DFT results

HSE12 predicts that rhombohedral Nb3Mo3PbGe (R3) has a calculated bandgap of 0.00 eV.
PBEsol gives Bi replacing Ca in orthorhombic CaCl2 (Pnnm) (1 in 8) a net spin magnetic moment per cell of 1 μB and a largest local magnetic moment (spin contribution) of 0.324 μB.
LDA gives C substituting for P in ZrP2S6 (P42/m) (1 in 8) an energy of substitution of 2.07 eV.
HSE06 gives Hf6RuS (P-1) a density of states N(E) averaged over approximately EF ± 0.4 eV of 0.427 states/eV per atom.